Calculated properties

Within PBEsol on HSE06 geometries, the S–Li complex (SO–LiGa) in β-Ga2O3 [C2/m, No. 12] (charge +1, spin 1/2, on the Ga site with 4 O at a mean 1.84 Å and the O site with 3 Ga at a mean 1.91 Å, about C1 symmetry, nucleus: Ga with 5 O at 1.93 to 2.07 Å and 1 S at 2.38 Å, 2.38 Å from the atom with the most spin) (remark: this charge is never the stable one; the sign means little, as η is near 1) is found to have a ⁶⁹Ga quadrupole coupling constant of 9.02 MHz.

Within DD-PBE0 on HSE06 geometries, Al on Ga's site next to Mn on Ga's site in wurtzite GaN [P63mc] (charge 0, spin 2, about Cs symmetry, nucleus: Ga with 4 N at 1.94 to 1.97 Å, 3.15 Å from the atom with the most spin, mean of 2 alike) is found to have a ⁶⁹Ga quadrupole coupling constant of 5.14 MHz and a net spin within the atom's Voronoi cell of 0.004 electrons.